* WMo2Ru3(11-20) surface in P-6m2, film 8.2 angstroms in thickness: PBEsol E_vac − EF 4.27 eV